DFT results

Within r²SCAN, the Ti_{V} defect (site 2 of 3) in V5Ba5O14 [P-3m1] (1 in 5) (remark: doubtful: the run may have ended in a false, metastable or unconverged electronic or spin state) is found to have a substitution energy of -1.32 eV.
The v_{Ba}^0 defect (site 1 of 2) in Sn2LaBa3O9 [P-3m1] (30-atom cell) was studied in r²SCAN, where its mean outward shift of the defect site's first shell of neighbours equals 0.094 Å and its largest shift of a host atom equals 0.188 Å.